When CsLuZnS3 [Cmcm] is calculated with r2SCAN+rVV10, the a-axis electron effective mass is 0.26 m_e, the electron effective mass along c is 1.4 m_e and the electron effective mass me* along the b direction is 1.7 m_e.
When Sc3PdSi3 [C2/m] is calculated with r2SCAN meta-GGA, the C11 is 204 GPa, the C12 is 85.7 GPa, the C13 is 65.4 GPa, the C22 is 196 GPa, the C23 is 72.0 GPa and the C33 is 212 GPa.